Computed values

At the r2SCAN meta-GGA level, Ru at the Σ9 (114)[1-10] symmetric tilt grain boundary in bcc W (substituting on the most open W site, one solute atom per 0.85 nm²) (remark: this method missed its lab check) shows a segregation energy from substitutional solution in bulk tungsten (negative when the solute is bound) of -0.60 eV.